With DFT (r2SCAN), we obtain for an In atom (bonded to 5 O; 2.72 Å from the defect) at interstitial H (charge +1; as a hydroxyl; nearest metals Ga at 2.4 Å, In at 2.7 Å, Zn at 2.9 Å, In at 2.9 Å and Zn at 3.2 Å) in InGaZnO4 (amorphous, low density, 4.75 g/cm³) (remark: such values missed their lab check, which had only other elements; a learned potential made the glass) a ¹¹⁵In quadrupolar coupling constant C_Q of -210 MHz and an EFG asymmetry parameter η of 0.73.